DFT results

Compound	Symmetry	Case	Theory	Remark	Substitution energy E_sub [eV]
B4 Th1 Ti1	Cmmm, orthorhombic	Lu-on-Th substitution, 1 out of 4	DFT-r2SCAN	-	0.12
2H-molybdenum(IV) sulfide	-	As-on-S substitution, biaxial ε_∥ = +3.6% on (0001), doping level 1/16	PBE+D3(BJ)	-	1.72
ordered InSb0.75As0.25	P-43m, cubic	Sn-on-In substitution, 1 out of 16	PBE+rVV10L	doubtful: it includes the strain energy of another functional's geometry	0.31
Au1 La1	Cmcm, orthorhombic	K-on-La substitution, 1 out of 12	vdW-DF-C09	doubtful: it includes the strain energy of another functional's geometry	1.59